First-principles data

Within r2SCAN meta-GGA, Ag5Zn4Sn (P4/mmm) is found to have an absorptive part of the interband relative permittivity at 3 eV of 7.8 and an absorptive part of the interband relative permittivity at 5 eV of 3.2.
Within r2SCAN+rVV10, monoclinic Co₂GeTa₄Se₁₂ (No. 12) is found to have a mean Bader basin volume V_Bader of Co of 11.1 Å³, a mean Bader basin volume V_Bader of Ge of 20.3 Å³, a mean Bader basin volume V_Bader of Ta of 13.1 Å³ and a mean Bader basin volume V_Bader of Se of 26.7 Å³.
Within r2SCAN meta-GGA, rhombohedral Zn₂CuPd₄Y (No. 166) is found to have a ρλ along the worst axis of 19.2 ×10⁻¹⁶ Ω m².
tetragonal Cu₉SrSi₄ (No. 140) was studied in r2SCAN meta-GGA, where its G equals 77.5 GPa, its E equals 195 GPa, its Poisson ratio (ν) equals 0.26, its mass per unit volume equals 6.80 g/cm3, its bulk modulus (K) equals 136 GPa and its elastic anisotropy index Aᵁ equals 0.11.
monoclinic CdBiS₂Br (No. 12) was studied in r2SCAN shifted to the HSE06 gap+SOC, where its RI (long-wavelength limit) equals 2.81, its ε∞ equals 7.87, its index of refraction n for 589 nm light equals 3.20, its Δn (long-wavelength limit) equals 0.324, its birefringence Δn at 589 nm equals 0.549 and its E_onset (direct absorption, α = 1/μm) equals 2.42 eV.
Within r2SCAN meta-GGA, monoclinic LaSeO₃F (No. 11) is found to have an effective mass of conduction electrons along a direction inclined 15° to the reciprocal lattice vector a* of 2.1 m_e, an electron effective mass along [010] of 2.8 m_e and an effective electron mass at 15° to the c direction of 5.2 m_e.
Within r2SCAN meta-GGA, rhombohedral Al₃GaHf₂ (No. 166) is found to have an aluminum 3p occupation number per atom of 2.2 and an occupied Al 3p band centre relative to EF of -4.26 eV.
Within r2SCAN meta-GGA, orthorhombic Ga₅ZnCo₆ (No. 65) (remark: metallic, and in good metals electrons carry most of the heat) is found to have a bulk modulus divided by modulus of rigidity of 1.71, a speed of sound (longitudinal) of 5.69 km s⁻¹, a shear wave velocity of 3.26 km s⁻¹, a mean acoustic wave velocity of 3.62 km s⁻¹, a Debye temperature θD of 475 K and a theoretical minimum κL of 1.3 W/m·K.
Within HSE06 hybrid DFT, monoclinic TaPaCrO₆ (No. 15) is found to have a theoretical smallest direct band-gap energy Eg,dir of 3.31 eV and a theoretical Eg^SOC of 3.13 eV.
trigonal TbDyO₂CN₂ (No. 156) was studied in r2SCAN meta-GGA, where its shortest C–N bond length equals 1.23 angstrom, its shortest Dy–O bond length equals 2.23 angstrom and its shortest Tb–O bond length equals 2.24 angstrom.
Ca3Ga3TaSi2O14 (P321) was studied in HSE06 hybrid DFT, where its theoretical E_gap equals 5.88 eV.
Within r2SCAN+rVV10, the 237Np Mössbauer spectrum of Cs3Ho3NpS8 (R-3m) is found to have a δ(Np) relative to NpAl₂ of -5 mm/s.
Within r2SCAN+rVV10, monoclinic TiMn₂Se₃ (No. 6) is found to have a largest magnetic moment from the spin density integrated over an atomic sphere of 4.25 Bohr magnetons.
Within r2SCAN meta-GGA, tetragonal SnZn₂Pd₄Ti (No. 123) is found to have a titanium 3d occupation number per atom of 2.7, an occupied Ti 3d band centre relative to EF of -2.41 eV, a palladium 4d occupation number per atom of 9.4, an occupied Pd 4d band centre relative to EF of -3.64 eV, a zinc 3d occupation number per atom of 10 and an occupied Zn 3d band centre relative to EF of -7.52 eV.
monoclinic SnAcRbS₄ (No. 11) was studied in r2SCAN+SOC, where its spin-orbit-induced spin splitting in the valence band equals 0.00 meV, its valence-band spin-splitting coefficient α equals 0.00 eV Å, its spin splitting of the conduction band equals 0.00 meV and its coefficient α of the linear-in-k spin splitting in the conduction band equals 0.00 eV Å.
Within r2SCAN+rVV10, monoclinic Cu₂SrBa₃ (No. 12) is found to have a Vzz at the Sr nucleus of 3.76 ×10²¹ V/m², an asymmetry parameter η of the Sr EFG tensor of 0.17, an unsigned quadrupole coupling constant (QCC) of Sr of 27.7 MHz and a Sr NQR frequency ν_NQR (highest line) of 4.61 MHz.